Calculated properties

compound & symmetry & system & functional & remark & substitution energy [eV] \\
\hline
stannite-type Cu$_2$ZnSiTe$_4$ & - & $\mathrm{Sn_{Te}}$, 1 in 16 & r2SCAN+D3(BJ)-ATM & - & 1.79 \\
α-Sn & Fd-3m & Ni substituting for Sn, 1 in 32 & r2SCAN+rVV10 & doubtful & 1.55 \\
rhombohedral MgVI$_4$ & R$\bar{3}$m, #166 & $\mathrm{Sc_{Mg}}$, 1 in 4 & mBEEF & doubtful: it includes the strain energy of another functional's geometry & 0.05 \\
orthorhombic CrPd$_6$Zn & Pmmm, #47 & $\mathrm{Au_{Pd}}$ (next to 2 Cr, 8 Pd and 2 Zn), 1 in 24 & r2SCAN & - & -0.01 \\
orthorhombic Pb$_6$S$_5$Se & Pmmm, #47 & $\mathrm{As_{S}}$ (site 3 of 3), 1 in 10 & HSE06 & doubtful: it includes the strain energy of another functional's geometry & 1.86 \\
YSc2N3 & Cmcm & Si substituting for N (next to 2 Sc and 3 Y), 1 in 18 & MACE-MPA-0 (machine-learned potential) & - & 5.54 \\
CsCl-type RhIn & Pm$\bar{3}$m, #221 & $\mathrm{Sn_{Rh}}$, 1 in 16 & HSE06 & - & 3.66 \\
tetragonal In$_3$NSb$_2$ & I$\bar{4}$m2, #119 & $\mathrm{Sn_{In}}$ (next to 4 Sb), 1 in 15 & r2SCAN+SOC & doubtful: it includes the strain energy of another functional's geometry & 0.39 \\
orthorhombic MgCd$_2$S$_3$ & Immm, #71 & $\mathrm{Se_{S}}$ (site 2 of 2), 1 in 15 & r2SCAN-L & doubtful: it includes the strain energy of another functional's geometry & 0.35 \\
triclinic TaMo$_4$Se$_{10}$ & P1, #1 & Mo-site vanadium (site 3 of 4), 1 in 8 & PBEsol & doubtful: it includes the strain energy of another functional's geometry & -0.07 \\
monoclinic H$_2$Cu$_3$O$_2$F$_4$ & P2$_1$/c, #14 & $\mathrm{N_{O}}$, 1 in 8 & r2SCAN+rVV10 & not the ground state; doubtful: it includes the strain energy of another functional's geometry & 3.65 \\
Mo2S3Te & P-3m1 & Se substituting for Te, 1 in 6 & HSE06+D3(BJ) & doubtful: it includes the strain energy of another functional's geometry & -0.98 \\
tetragonal Cu$_2$InAlS$_4$ & I$\bar{4}$2m, #121 & $\mathrm{Pb_{Cu}}$, 1 in 8 & r2SCAN & - & 2.33 \\
Sc2PBi & P63/mmc & Sn substituting for Bi, 1 in 8 & PBEsol & - & 0.10 \\
tetragonal V$_3$Te$_2$ & I4/mmm, #139 & $\mathrm{S_{Te}}$, 1 in 10 & MACE-MPA-0 (machine-learned potential) & doubtful: it includes the strain energy of another functional's geometry & -1.10 \\
NiCuAl2 & Fm-3m & Fe substituting for Al, 1 in 16 & rVV10 & doubtful: it includes the strain energy of another functional's geometry & 0.90 \\